{"compound": "HfPt2S6", "system": "sheet", "method": "PBE0@PBE", "ionization potential [eV]": 7.19}